Relaxed structures from a DFT study of an O vacancy near the interface of amorphous SiO2 on monolayer MoS2

They can include metastable forms and reference structures, such as a clean host or a free molecule. Learned potentials proposed many of the starting structures, and made any amorphous part.

A reaction's end (H10Mo16O86S32Si41), relaxed in r2SCAN+rVV10:
185
Lattice="12.6898 0 0 0 10.9897 0 0 0 22.2049" pbc="T T T"
S 0.835 0.225 1.406
S 4.011 0.23 1.395
S 7.188 0.228 1.403
S 10.358 0.222 1.408
S 2.422 2.984 1.402
S 5.604 2.979 1.408
S 8.776 2.975 1.412
S 11.944 2.98 1.406
S 0.841 5.728 1.416
S 4.014 5.717 1.418
S 7.18 5.707 1.434
S 10.368 5.717 1.427
S 2.439 8.459 1.448
S 5.602 8.46 1.41
S 8.778 8.467 1.412
S 11.934 8.458 1.424
Mo 0.842 2.061 2.96
Mo 4.012 2.064 2.953
Mo 7.187 2.056 2.966
Mo 10.361 2.057 2.966
Mo 2.427 4.806 2.972
Mo 5.595 4.799 2.979
Mo 8.78 4.799 2.978
Mo 11.948 4.808 2.973
Mo 4.022 7.542 2.979
Mo 10.355 7.548 2.98
Mo 0.835 7.551 2.982
Mo 7.195 7.55 2.966
Mo 2.43 10.309 2.963
Mo 5.599 10.305 2.954
Mo 8.767 10.295 2.964
Mo 11.941 10.294 2.968
S 0.839 0.227 4.511
S 4.017 0.243 4.497
S 7.18 0.223 4.521
S 10.347 0.219 4.513
S 2.428 2.97 4.521
S 5.596 2.964 4.525
S 8.775 2.965 4.529
S 11.951 2.981 4.51
S 0.841 5.719 4.537
S 4.011 5.714 4.537
S 7.189 5.718 4.531
S 10.36 5.715 4.539
S 2.431 8.477 4.531
S 5.611 8.469 4.51
S 8.766 8.468 4.526
S 11.939 8.469 4.538
H 4.937 9.197 6.599
H 1.643 0.517 6.957
H 10.906 0.912 7.032
O 11.766 1.342 7.066
O 4.641 9.899 7.193
H 3.081 10.964 7.199
O 2.498 0.738 7.346
O 11.213 3.916 7.731
H 12.164 6.788 7.721
H 10.068 8.245 7.732
O 9.426 8.971 7.71
O 11.265 6.607 8.01
Si 12.023 2.557 8.11
O 0.954 2.764 8.146
O 7.058 9.873 8.315
Si 5.48 10.161 8.56
Si 11.001 5.173 8.754
Si 8.289 8.953 8.861
O 5.046 0.675 8.992
O 9.46 5.267 9.235
O 7.868 7.421 9.212
Si 1.835 2.127 9.403
O 4.976 3.269 9.448
O 6.798 5.046 9.496
O 11.512 2.111 9.601
Si 4.206 1.87 9.726
O 5.043 9.091 9.681
O 1.022 0.742 9.84
Si 8.1 5.947 9.821
O 12.085 4.906 9.923
O 8.813 9.609 10.238
Si 5.5 4.531 10.313
O 4.361 5.667 10.345
O 11.239 10.637 10.441
Si 12.221 0.938 10.472
O 1.747 5.803 10.467
O 1.438 3.227 10.614
Si 0.691 4.643 10.856
O 3.178 7.854 11.031
Si 4.275 9.007 11.085
Si 9.755 10.569 11.098
O 9.116 1.086 11.161
Si 3.116 6.264 11.167
O 4.369 1.71 11.352
O 8.184 5.923 11.442
O 3.433 10.348 11.352
O 5.777 4.241 11.89
O 12.45 1.361 12.026
O 10.636 5.851 12.052
O 9.205 3.529 12.206
Si 3.749 0.596 12.346
O 5.39 8.79 12.254
Si 8.618 2.027 12.391
O 6.993 2.061 12.426
O 0.272 4.882 12.425
Si 9.219 5.15 12.406
O 0.806 10.003 12.613
O 9.818 9.999 12.623
O 3.111 5.878 12.753
O 12.605 7.515 12.795
O 2.344 1.135 12.928
Si 0.817 0.602 12.986
Si 11.954 6.041 12.972
Si 6.037 3.195 13.082
O 7.333 10.22 13.449
O 4.794 0.028 13.458
Si 5.801 9.737 13.511
Si 0.725 8.69 13.55
O 9.061 1.234 13.754
O 4.664 2.679 13.803
Si 8.869 10.6 13.807
O 2.232 8.146 13.851
O 8.933 5.457 13.957
Si 2.773 6.642 14.141
O 6.871 3.833 14.334
O 0.305 0.802 14.496
O 11.448 5.96 14.515
O 5.639 8.895 14.871
O 0.032 9.188 14.948
O 1.59 5.919 15.009
O 4.144 6.701 15.014
Si 9.937 5.964 15.113
O 9.311 10.002 15.222
Si 4.082 2.777 15.321
O 2.837 3.772 15.347
O 9.302 7.385 15.56
Si 0.22 10.651 15.637
O 3.584 1.337 15.85
Si 6.8 3.611 15.939
Si 4.862 7.878 15.852
Si 1.794 4.736 16.1
O 5.238 3.362 16.3
Si 9.214 8.813 16.306
O 7.648 2.296 16.404
O 9.976 4.932 16.357
O 1.602 10.661 16.474
O 11.711 0.11 16.578
O 0.494 3.852 16.552
O 3.739 8.723 16.658
O 7.408 4.861 16.782
Si 2.644 0.769 17.035
O 5.921 7.316 16.96
O 7.835 9.06 17.145
O 10.482 8.833 17.288
Si 8.866 4.847 17.531
O 2.402 5.364 17.475
O 9.567 1.018 17.694
O 1.858 1.966 17.778
Si 11.128 0.736 17.936
Si 8.345 2.045 17.86
Si 0.575 2.958 17.93
Si 6.659 8.332 18.01
Si 3.855 9.389 18.131
O 3.58 10.985 18.099
O 11.938 2.105 18.266
O 8.95 3.47 18.372
O 9.147 6.099 18.483
O 5.432 9.258 18.584
O 12.649 8.398 18.687
H 6.719 0.782 18.786
Si 11.139 8.99 18.753
O 7.272 1.548 18.961
O 2.724 8.688 19.045
O 0.914 3.984 19.138
Si 2.045 5.164 19.062
O 11.248 10.586 19.094
O 7.398 7.752 19.326
Si 1.293 8.116 19.581
H 3.882 4.028 19.653
O 1.457 6.513 19.703
Si 8.877 7.152 19.678
O 10.11 8.214 19.753
O 3.372 4.798 19.913
O 0.943 8.827 20.985
O 8.83 6.45 21.124
H 8.022 6.003 21.395
H 1.631 8.841 21.663

A reaction's end (H10Mo16O86S32Si41), relaxed in r2SCAN+rVV10:
185
Lattice="12.6898 0 0 0 10.9897 0 0 0 22.2049" pbc="T T T"
S 0.603 0.001 1.458
S 8.532 2.747 1.459
S 11.708 2.748 1.455
S 2.189 2.756 1.464
S 5.366 2.751 1.464
S 0.608 5.497 1.465
S 3.782 5.502 1.476
S 6.949 5.498 1.475
S 10.133 5.489 1.476
S 2.208 8.23 1.504
S 5.366 8.243 1.48
S 11.709 8.238 1.459
S 8.534 8.255 1.476
S 3.778 10.987 1.464
S 6.946 10.988 1.467
S 10.119 10.985 1.456
Mo 0.599 1.83 3.016
Mo 3.78 1.834 3.014
Mo 6.951 1.831 3.021
Mo 10.12 1.829 3.012
Mo 2.193 4.588 3.026
Mo 5.363 4.577 3.029
Mo 8.536 4.572 3.023
Mo 11.718 4.575 3.022
Mo 0.6 7.323 3.029
Mo 3.792 7.323 3.046
Mo 6.955 7.332 3.033
Mo 10.123 7.332 3.019
Mo 2.186 10.081 3.023
Mo 5.365 10.077 3.032
Mo 8.535 10.076 3.025
Mo 11.709 10.073 3.014
S 0.596 0.003 4.579
S 3.765 0.008 4.567
S 6.955 0.004 4.582
S 2.189 2.747 4.563
S 5.363 2.742 4.581
S 8.539 2.74 4.579
S 11.699 2.741 4.563
S 0.604 5.494 4.588
S 3.781 5.489 4.594
S 6.954 5.492 4.583
S 10.123 5.492 4.564
S 2.189 8.247 4.588
S 8.541 8.247 4.589
S 11.706 8.248 4.579
S 5.375 8.251 4.598
S 10.123 10.987 4.566
H 10.415 6.282 6.667
H 2.521 2.788 6.891
O 5.164 10.714 7.223
H 4.266 0.049 7.329
O 10.39 1.35 7.364
H 10.553 0.413 7.526
O 0.051 2.751 7.568
O 10.632 6.531 7.58
O 2.63 2.675 7.847
O 10.438 3.923 7.78
H 10.355 8.232 7.75
O 9.928 9.094 7.914
O 7.431 9.814 8.05
Si 11.2 2.541 8.076
Si 10.548 5.291 8.64
Si 5.995 10.325 8.556
Si 1.246 2.582 8.664
Si 8.623 9.085 8.862
H 3.905 1.399 9.098
O 8.095 7.639 9.34
O 0.948 1.138 9.41
O 5.239 9.154 9.392
O 9.193 5.32 9.508
O 11.881 5.38 9.55
O 6.2 0.605 9.56
O 11.359 2.343 9.698
O 5.647 3.202 9.67
O 6.489 5.617 9.722
Si 5.072 1.717 9.909
O 1.18 3.683 9.867
Si 7.952 6.212 10.041
O 8.919 9.897 10.22
O 1.618 6.21 10.344
Si 12.304 1.189 10.361
Si 0.499 5.038 10.439
O 3.978 5.129 10.369
O 11.373 10.853 10.407
Si 5.491 4.591 10.476
O 3.706 7.692 10.889
Si 4.619 8.998 10.869
Si 3.06 6.244 11.081
Si 9.895 10.8 11.094
O 9.243 1.3 11.203
O 3.68 10.271 11.24
O 4.629 1.684 11.472
O 8.038 6.133 11.66
O 0.099 1.534 11.863
O 0.123 5.003 12.037
O 10.532 6.114 12.021
O 5.814 8.922 11.975
O 5.8 4.432 12.069
O 9.253 3.729 12.235
Si 3.936 0.487 12.305
Si 8.718 2.212 12.435
O 7.095 2.234 12.476
Si 9.18 5.34 12.474
O 0.854 10.057 12.508
O 10.011 10.207 12.607
O 2.934 5.93 12.675
O 12.621 7.601 12.736
Si 11.936 6.138 12.818
Si 0.978 0.648 12.886
O 2.542 1.037 12.885
Si 6.133 3.325 13.193
Si 6.051 9.722 13.373
O 7.527 10.346 13.45
Si 0.748 8.77 13.485
O 4.926 10.895 13.453
O 9.186 1.403 13.786
O 2.241 8.206 13.809
Si 9.05 10.761 13.806
O 4.805 2.739 13.92
O 9.002 5.553 14.054
Si 2.76 6.692 14.09
O 0.392 0.886 14.368
O 6.991 3.939 14.439
O 11.574 5.896 14.385
O 5.886 8.712 14.613
O 4.182 6.723 14.881
O 0.068 9.305 14.875
O 1.64 5.964 15.028
Si 10.121 6.017 15.111
O 9.504 10.121 15.2
Si 4.228 2.875 15.428
O 2.973 3.859 15.432
O 9.613 7.493 15.524
Si 0.32 10.768 15.549
Si 5.009 7.871 15.665
O 3.752 1.427 15.94
Si 6.942 3.704 16.04
Si 1.892 4.813 16.141
Si 9.386 8.909 16.256
O 1.733 10.742 16.333
O 5.375 3.484 16.412
O 10.18 5.016 16.377
O 3.957 8.845 16.428
O 7.768 2.366 16.481
O 11.872 0.257 16.55
O 0.619 3.896 16.598
O 6.025 7.299 16.812
O 7.611 4.93 16.877
Si 2.748 0.795 17.03
O 7.937 9.067 16.995
O 10.586 8.98 17.311
O 2.473 5.482 17.508
Si 9.096 4.896 17.572
O 9.699 1.033 17.712
O 1.939 1.953 17.809
Si 11.275 0.803 17.94
Si 8.516 2.101 17.908
Si 6.776 8.314 17.86
Si 0.701 2.996 17.971
Si 3.981 9.361 17.969
O 3.637 10.938 18.078
O 12.038 2.187 18.309
O 9.191 3.504 18.385
O 5.545 9.22 18.457
O 9.416 6.117 18.553
O 0.061 8.411 18.683
O 2.843 8.549 18.78
Si 11.267 9.064 18.766
H 6.9 0.886 18.903
O 7.467 1.646 19.053
Si 2.164 5.23 19.098
O 11.445 10.654 19.094
O 1.079 4.01 19.177
O 7.536 7.737 19.164
Si 1.441 8.141 19.511
H 4.067 4.161 19.603
Si 9.005 7.219 19.657
O 1.544 6.547 19.782
O 10.21 8.313 19.761
O 3.525 4.892 19.907
O 1.236 9.001 20.861
O 8.851 6.592 21.133
H 8.03 6.142 21.353
H 1.847 8.864 21.595

A reaction's end (H10Mo16O86S32Si41), relaxed in HSE06+D3(BJ):
185
Lattice="12.6898 0 0 0 10.9897 0 0 0 22.2049" pbc="T T T"
S 0.791 0.338 1.35
S 3.973 0.343 1.34
S 7.152 0.342 1.353
S 10.32 0.337 1.362
S 2.38 3.101 1.35
S 5.567 3.097 1.354
S 8.738 3.093 1.363
S 11.901 3.096 1.356
S 0.798 5.842 1.367
S 3.976 5.834 1.368
S 7.139 5.822 1.394
S 10.334 5.831 1.385
S 2.402 8.569 1.398
S 5.566 8.573 1.363
S 8.741 8.581 1.367
S 11.896 8.575 1.374
Mo 0.798 2.171 2.886
Mo 3.975 2.179 2.876
Mo 7.148 2.173 2.894
Mo 10.321 2.173 2.897
Mo 2.387 4.926 2.901
Mo 5.554 4.913 2.912
Mo 8.742 4.915 2.913
Mo 11.911 4.921 2.909
Mo 0.796 7.665 2.912
Mo 3.984 7.658 2.911
Mo 7.157 7.667 2.903
Mo 10.318 7.665 2.914
Mo 2.385 10.423 2.885
Mo 5.562 10.419 2.883
Mo 8.729 10.411 2.897
Mo 11.907 10.412 2.902
S 0.808 0.343 4.428
S 7.141 0.341 4.43
S 10.311 0.337 4.427
S 3.968 0.355 4.393
S 2.384 3.084 4.417
S 5.556 3.076 4.433
S 8.735 3.079 4.441
S 11.911 3.09 4.423
S 0.804 5.835 4.449
S 3.971 5.829 4.449
S 7.149 5.832 4.445
S 2.391 8.594 4.437
S 5.57 8.587 4.424
S 8.73 8.585 4.442
S 11.904 8.586 4.449
S 10.324 5.831 4.454
H 5.019 9.5 6.462
H 2.981 2.255 6.828
H 3.972 1.069 6.883
H 10.918 1.09 6.867
O 11.814 1.395 7.021
O 4.755 10.169 7.1
O 3.806 1.958 7.224
H 10.029 8.168 7.727
O 9.361 8.864 7.688
O 11.321 3.92 7.788
H 12.18 6.805 7.814
Si 12.104 2.535 8.124
O 11.282 6.594 8.071
O 1.052 2.68 8.191
O 7.034 9.784 8.398
Si 5.469 10.164 8.554
Si 11.039 5.158 8.812
Si 8.284 8.879 8.89
O 5.136 0.632 9.159
O 9.491 5.216 9.275
O 7.885 7.358 9.288
Si 1.853 2.129 9.542
O 4.965 3.268 9.521
O 4.834 9.024 9.505
O 11.58 2.07 9.601
O 6.828 4.981 9.571
Si 4.223 1.852 9.747
O 1.069 0.712 9.897
Si 8.129 5.882 9.878
O 12.111 4.922 9.994
O 8.866 9.568 10.223
Si 5.524 4.496 10.397
O 4.413 5.659 10.447
Si 12.253 0.896 10.496
O 1.796 5.771 10.53
O 11.262 10.612 10.451
O 1.411 3.22 10.704
Si 0.704 4.656 10.933
Si 4.269 8.999 11.005
O 3.207 7.823 11.145
Si 9.775 10.534 11.098
O 9.126 1.045 11.18
Si 3.153 6.235 11.251
O 3.436 10.331 11.324
O 4.357 1.703 11.39
O 8.214 5.86 11.495
O 5.799 4.195 11.971
O 12.472 1.303 12.053
O 10.645 5.801 12.121
O 5.51 8.865 12.054
Si 3.759 0.553 12.344
O 9.238 3.474 12.253
Si 8.642 1.978 12.422
O 7.022 2.025 12.482
O 0.291 4.892 12.495
Si 9.237 5.09 12.464
O 9.836 9.95 12.614
O 0.822 9.954 12.671
O 3.11 5.826 12.826
O 12.56 7.505 12.871
Si 0.836 0.553 13.022
O 2.361 1.072 12.957
Si 11.946 6.021 13.046
Si 6.059 3.14 13.152
Si 5.841 9.693 13.413
O 4.803 10.943 13.439
O 7.363 10.195 13.45
Si 0.715 8.655 13.618
O 9.103 1.177 13.769
Si 8.9 10.549 13.802
O 4.693 2.615 13.875
O 2.197 8.07 13.926
O 8.942 5.393 14.011
Si 2.752 6.576 14.213
O 6.887 3.765 14.413
O 0.324 0.776 14.526
O 11.444 5.918 14.583
O 5.657 8.737 14.69
O 0.037 9.176 15.009
O 1.587 5.841 15.084
O 4.116 6.641 15.085
Si 9.933 5.907 15.17
O 9.349 9.93 15.202
Si 4.102 2.72 15.384
O 2.86 3.715 15.412
O 9.298 7.325 15.611
Si 0.225 10.643 15.678
Si 4.9 7.853 15.795
O 3.596 1.289 15.922
Si 6.812 3.543 16.013
Si 1.811 4.663 16.171
Si 9.231 8.774 16.31
O 5.253 3.297 16.37
O 9.973 4.875 16.409
O 7.657 2.231 16.485
O 1.591 10.653 16.534
O 11.707 0.113 16.6
O 0.516 3.779 16.626
O 3.844 8.798 16.575
O 7.415 4.79 16.86
O 5.958 7.314 16.911
Si 2.652 0.732 17.103
O 7.848 9.059 17.127
O 10.49 8.802 17.298
O 2.414 5.289 17.545
Si 8.879 4.78 17.593
O 9.583 0.963 17.778
O 1.886 1.924 17.869
Si 8.361 1.985 17.935
Si 11.148 0.689 17.986
Si 0.595 2.902 18.011
Si 6.683 8.31 17.982
Si 3.889 9.344 18.096
O 3.577 10.928 18.16
O 11.963 2.045 18.344
O 8.972 3.407 18.434
O 9.177 6.016 18.553
O 5.452 9.207 18.582
O 12.663 8.316 18.671
Si 11.165 8.929 18.753
H 6.73 0.739 18.866
O 2.752 8.556 18.923
O 7.295 1.491 19.043
Si 2.053 5.11 19.129
O 11.295 10.515 19.113
O 0.92 3.935 19.214
O 7.431 7.718 19.281
Si 1.326 8.062 19.54
H 3.877 3.974 19.74
Si 8.891 7.118 19.69
O 1.467 6.468 19.75
O 10.137 8.16 19.754
O 3.373 4.748 19.988
O 1.034 8.861 20.905
O 8.789 6.476 21.155
H 7.958 6.082 21.428
H 1.711 8.855 21.589

A reaction's end (H10Mo16O86S32Si41), relaxed in HSE06+D3(BJ):
185
Lattice="12.6898 0 0 0 10.9897 0 0 0 22.2049" pbc="T T T"
S 9.957 0.145 1.556
S 0.438 0.152 1.565
S 3.608 0.155 1.568
S 6.78 0.152 1.562
S 2.025 2.911 1.568
S 5.2 2.908 1.564
S 8.374 2.9 1.562
S 11.546 2.901 1.564
S 0.443 5.648 1.578
S 6.79 5.65 1.577
S 9.968 5.638 1.579
S 3.611 5.65 1.582
S 2.039 8.386 1.614
S 5.199 8.392 1.584
S 8.371 8.395 1.574
S 11.544 8.385 1.568
Mo 0.442 1.984 3.103
Mo 3.613 1.993 3.099
Mo 6.788 1.986 3.098
Mo 9.958 1.978 3.097
Mo 2.028 4.733 3.119
Mo 5.201 4.732 3.11
Mo 8.377 4.725 3.108
Mo 11.546 4.728 3.11
Mo 0.435 7.475 3.118
Mo 3.621 7.473 3.129
Mo 6.794 7.481 3.116
Mo 9.957 7.476 3.107
Mo 2.021 10.235 3.111
Mo 5.198 10.233 3.107
Mo 8.369 10.223 3.097
Mo 11.542 10.223 3.099
S 9.948 0.141 4.621
S 0.43 0.156 4.644
S 3.602 0.169 4.63
S 6.792 0.159 4.635
S 2.027 2.896 4.644
S 5.204 2.898 4.639
S 8.376 2.89 4.642
S 11.543 2.894 4.627
S 6.793 5.643 4.647
S 9.955 5.641 4.642
S 8.377 8.397 4.646
S 11.537 8.397 4.644
S 0.433 5.644 4.657
S 3.619 5.638 4.659
S 2.023 8.4 4.654
S 5.207 8.402 4.652
H 4.718 9.804 6.695
H 11.593 6.447 6.995
O 10.634 1.35 7.237
O 4.933 10.469 7.353
H 10.693 0.417 7.457
H 4.591 1.374 7.507
O 0.325 2.6 7.736
O 10.771 3.918 7.722
O 10.974 6.551 7.721
H 10.483 8.263 7.721
O 9.992 9.099 7.788
O 7.419 9.623 7.814
O 4.742 2.143 8.071
Si 11.419 2.486 8.057
H 2.713 2.216 8.435
Si 6.036 10.104 8.486
Si 10.8 5.227 8.668
Si 8.65 9.012 8.672
Si 1.37 2.285 8.954
O 8.274 7.531 9.151
O 6.263 0.455 9.359
O 9.374 5.253 9.405
O 5.5 8.916 9.434
Si 5.375 1.799 9.516
O 0.853 0.853 9.591
O 11.337 2.219 9.671
O 12.054 5.182 9.683
O 6.652 5.578 9.71
O 6.202 3.101 9.949
Si 8.139 6.155 9.934
O 8.751 9.881 10.022
O 1.228 3.388 10.157
Si 12.15 1.024 10.413
O 4.214 4.876 10.421
O 1.814 5.911 10.374
O 11.19 10.721 10.381
Si 5.781 4.523 10.572
Si 0.637 4.82 10.604
O 4.333 1.559 10.74
O 3.879 7.446 10.803
Si 4.705 8.803 10.828
O 3.669 10.038 10.993
Si 9.692 10.708 10.998
O 9.098 1.228 11.135
Si 3.26 6.002 11.081
O 8.243 6.148 11.548
Si 3.855 0.445 11.799
O 12.541 1.358 11.945
O 10.674 5.933 12.028
O 5.773 8.84 12.053
O 9.237 3.656 12.194
O 6.052 4.523 12.182
O 0.277 4.92 12.201
O 2.482 1.011 12.413
Si 8.688 2.147 12.401
Si 9.264 5.268 12.427
O 0.868 9.956 12.451
O 9.739 10.049 12.476
O 7.077 2.2 12.562
O 3.121 5.792 12.686
Si 0.986 0.557 12.772
O 12.642 7.518 12.783
Si 12.015 6.038 12.906
O 4.91 0.112 12.992
Si 6.23 3.362 13.29
Si 5.898 9.857 13.314
Si 0.818 8.692 13.45
O 7.391 10.384 13.553
O 9.22 1.313 13.707
O 2.32 8.117 13.684
Si 8.961 10.689 13.751
O 4.828 2.816 13.876
O 9.021 5.514 13.99
Si 2.857 6.628 14.037
O 0.694 0.808 14.332
O 11.564 5.859 14.459
O 7.062 3.874 14.582
O 5.488 9.076 14.656
O 4.253 6.744 14.853
O 0.213 9.255 14.857
O 1.712 5.938 14.974
Si 10.077 5.964 15.115
O 9.534 10.032 15.088
Si 4.233 2.833 15.38
O 2.989 3.82 15.404
O 9.535 7.423 15.541
Si 0.458 10.72 15.513
Si 4.936 7.958 15.665
O 3.758 1.361 15.827
Si 1.931 4.796 16.102
Si 6.923 3.612 16.168
Si 9.425 8.884 16.205
O 11.943 0.261 16.408
O 5.344 3.385 16.438
O 10.079 4.962 16.378
O 1.785 10.682 16.423
O 7.724 2.265 16.604
O 0.66 3.886 16.564
O 6.124 7.425 16.647
O 3.829 8.666 16.607
Si 2.828 0.771 17.006
O 7.555 4.826 17.046
O 8.02 9.147 16.994
O 10.689 8.934 17.188
O 2.515 5.467 17.461
O 9.796 0.997 17.611
Si 9.083 4.814 17.642
Si 11.369 0.764 17.824
O 2.048 1.967 17.754
Si 6.837 8.354 17.786
Si 0.78 2.973 17.922
Si 8.593 1.998 17.953
O 3.755 10.948 18.044
Si 4.001 9.347 18.063
O 12.14 2.128 18.237
O 9.254 3.408 18.413
O 5.595 9.198 18.445
O 0.131 8.357 18.632
O 9.449 5.992 18.654
Si 11.341 9.019 18.658
H 7.056 0.738 19.001
Si 2.227 5.204 19.05
O 7.591 7.691 19.045
O 2.882 8.678 19.012
O 11.54 10.607 18.964
O 1.143 3.985 19.133
O 7.663 1.461 19.159
H 4.121 4.118 19.521
Si 9.039 7.214 19.622
Si 1.45 8.116 19.561
O 10.255 8.295 19.634
O 1.627 6.52 19.742
O 3.597 4.855 19.833
O 1.068 8.856 20.936
O 8.843 6.765 21.154
H 8.022 6.334 21.395
H 1.63 8.742 21.709
